Simulation summary

V3Cu2 (I4/mmm), pressurized to 3 GPa | PBEsol | wavenumber of the lowest-lying optical phonon at the Brillouin zone centre (negative if imaginary) 154.8 cm^-1
RbKCaSnO4 (P2/m) | HSE06 | calculated band-gap energy 3.78 eV
Pt2PdAl (Fmmm) | r2SCAN+SOC | atomic volume 14.6 Å3/atom
ScFeB2O6 (R-3) | PBEsol+SOC (remark: not the ground state) | maximum local spin moment 4.049 μ_B | largest orbital moment magnitude on any atom 0.018 μ_B
CsLiS (P-6m2) | r2SCAN | conduction-band effective mass 0.36 m₀
BeZnTe2 (P-4m2), +0.75% uniaxial strain along [001] | WC | atomic volume 24.9 Å3/atom
MgAl2GeO6 (R3) | r2SCAN+D3(BJ)-ATM | direction-averaged optical dielectric constant 3.277 | directionally averaged long-wavelength refractive index 1.810 | optical anisotropy Δn (ne − no) -0.022
EuLaPt2Zn2 (P-3m1) | MACE-MPA-0 (machine-learned potential) | atomic volume 22.7 Å3/atom
In2GaAlAs4 (I-4) | HISS+SOC | calculated band-gap energy 1.55 eV
Nb3MoS8 (R3m), -3% biaxial strain parallel to (0001) | rVV10 | εzz (z normal to the (0001) plane) 1.268 %
Sc3IrGaAl2Ge2 (Amm2) | PBEsol | wavenumber of the lowest-lying optical phonon at the Brillouin zone centre (negative if imaginary) 123.0 cm^-1 | electron-phonon coupling strength λ 0.249 | mean free path of electrons at room temperature 8.431 nm
InNbCu4 (F-43m) | PBEsol | atomic volume 13.8 Å3/atom
CoRh3S8 (R-3m) | v2-sregTM | DOS within ~0.4 eV of EF 0.904 states/eV per atom
MgPdZn2 (I4/mmm) | HSE06 | bulk modulus B0 95 GPa
Sr2Au (I4/mmm) | r2SCAN | formation energy -0.55 eV per atom
AgCuCdPbSe4 (I-4) | PET-OMat-S (machine-learned potential) (remark: metallic, and in good metals electrons carry most of the heat; the lattice part leaves out scattering by electrons, so may be too high) | wavenumber of the lowest-lying optical phonon at the Brillouin zone centre (negative if imaginary) 35.98 cm^-1 | directionally averaged lattice thermal conductivity κL at room temperature 2.089 W/m·K | κL (⊥ c, 300 K) 2.220 W/m·K | lattice thermal conductivity in the c direction at room temperature 1.827 W/m·K | lattice thermal conductivity (κxx + κyy + κzz)/3 at room temperature with one isotope per element 2.096 W/m·K
Sr2La2Ag2Se3S3 (Cm) | PBEsol (remark: doubtful) | direction-averaged optical dielectric constant 7.485 | directionally averaged long-wavelength refractive index 2.736
Ge3C (R3m), ε_[11-20] = -1.5%, uniaxial | r2SCAN | direction-averaged ωp 2.016 eV | orientationally averaged ρλ figure of merit 63.60 10⁻¹⁶ Ω m² | strain energy 1.795 meV atom⁻¹ | axial stress under uniaxial loading (tensile positive) -2.198 GPa
GaAlPBi (Pmm2) | r2SCAN | density 5.443 g/cm^3 | ⟨dNN⟩ 2.498 Å | lattice parameter a 4.155 Å | unit-cell parameter b 4.159 Å | lattice parameter c 5.943 Å | average Bi-site bond length (4 nearest neighbors) 2.676 Å
Ti4C (I41/amd) | PET-OMAD-S (machine-learned potential) | atomic volume 14.0 Å3/atom
Mn3BiI3 (Pm) | HSE06 (remark: not the ground state; doubtful: it relaxed to a cell whose proportions differ from the given one's by over 8%) | atomic volume 40.4 Å3/atom
HfIr2In (I4/mmm) | HSE06 | DOS within ~0.2 eV of EF 0.181 states/eV per atom | average Fermi velocity 10.68 10⁵ m/s
BaCa3Te4 (P4/mmm) | PBEsol | ε(0) 14.7
La5AgS8 (F-43m) | PET-MAD-S 1.6 (machine-learned potential) | Hill shear modulus 11.70 GPa | Young's modulus (Voigt–Reuss–Hill average) 32.47 GPa | elastic constant C11 58.66 GPa | elastic constant C12 42.56 GPa | elastic constant C44 15.04 GPa | isotropic Poisson ratio (VRH) 0.387